DFT results

Task: estimate the r2SCAN result for Cl1 Hf1 S2 Tl1 (P21/m).
Answer: mean atomic volume 27 Å³ per atom

Task: estimate the HSE06 result for I1 La1 Na2 O6 (R-3) (under biaxial strain of -1% in the (11-20) plane).
Answer: calculated VBM–CBM gap 4.4 eV

Task: estimate the r2SCAN result for V2Os (P-3m1).
Answer: mean atomic volume 13 Å³ per atom

Task: estimate the SCAN result for YScCuNi (F-43m).
Answer: calculated VBM–CBM gap 0.0 eV

Q: What does r2SCAN give for ordered In0.25Ga0.75P0.75Sb0.25 (P3m1) (under biaxial strain of +0.8% in the (11-20) plane)?
A: The calculated VBM–CBM gap is 0.0 eV.

Task: estimate the PBEsol result for Ge1 Hf1 O8 Sn2 (Imm2) (remark: without LO-TO splitting).
Answer: highest-frequency Γ mode without LO–TO splitting 780 cm⁻¹

Task: estimate the SCAN result for BaAgBi (P-6m2) (on the lattice of BaAgSb).
Answer: N(E) within ~0.2 eV of EF 0.189 states/eV per atom and mean Fermi velocity ⟨vF⟩ 2.330 10⁵ m/s

Q: What does PET-MAD-S 1.6 (machine-learned potential) give for Ag1 Au1 F4 Na2 (Pm)?
A: The ΔEf is -1.9 eV atom⁻¹.

Task: estimate the PET-OMat-S (machine-learned potential) result for ordered V2In0.5Ga0.5 (C2/m) (remark: without LO-TO splitting).
Answer: highest-frequency Γ mode without LO–TO splitting 293 cm⁻¹

Q: What does MS2 give for Ca1 Ni1 Pd1 Si2 (I-4m2)?
A: The N(E) within ~0.2 eV of EF is 0.551 states/eV per atom.

Q: What does HSE06 give for C3 In2 N6 (R32)?
A: The hole effective mass (harmonic mean over directions) is 1.468 m_e, the shear modulus (VRH average) is 27.93 GPa, the E_VRH is 76.44 GPa, the single-crystal elastic constant C11 is 107.2 GPa, the single-crystal elastic constant C12 is 55.45 GPa and the single-crystal elastic constant C13 is 86.36 GPa.

Q: What does BLYP give for 2H-YCuO2 (P63/mmc) (+0.5% biaxial strain in the (0001) plane)?
A: The strain energy Es is 0.277 meV per atom and the average in-plane normal stress (+ tensile, − compressive) is 0.894 GPa.